Simulation summary

1. substitutional Ga on the As site near the interface of In0.5Ga0.5As grown pseudomorphically on InP(001), 6.7 Å into the In0.5Ga0.5As from interface 1, at a site bonded to 2 Ga + 2 In: HSE06 (remark: one site in one model; shallow levels aren't counted) stable charge with the Fermi level at the VBM of In0.5Ga0.5As 0.00 e, stable charge with the Fermi level at the CBM of In0.5Ga0.5As -1 e